Computed values

Formula & Symmetry & Theory & Result \\
\hline
C$_{26}$H$_{30}$N$_8$O$_6$S$_2$ & P$\bar{1}$, No. 2 & HSE06 & calculated least direct gap 2.73 eV; calculated band gap with spin-orbit coupling 2.73 eV \\
BaCaSiS$_4$ & P2$_1$/m, No. 11 & r2SCAN+rVV10 & calculated least direct gap 3.20 eV \\